First-principles data

Formula; Space group; Case; Theory; Remark; Result
SrPdIn3Ga; Cm; -1.5% uniaxial strain along [010], other dimensions held; optB88-vdW; -; near-Fermi-level density of states (DOS, window half-width ≈ 0.4 eV) 0.397 states/eV per atom
Zr2WS2Se4; P3m1, trigonal; -; MS-PBEl; doubtful: it includes the strain energy of another functional's geometry; formation energy -0.9 eV/atom
ScAgCu2F8; I-4, tetragonal; (001) biaxial strain, ε = +3.6%; HSE06; -; average volume per atom 13 Å^3/atom
Ta2W3C2N3; Amm2; -; optB88-vdW; -; near-Fermi-level density of states (DOS, window half-width ≈ 0.2 eV) 0.196 states/eV per atom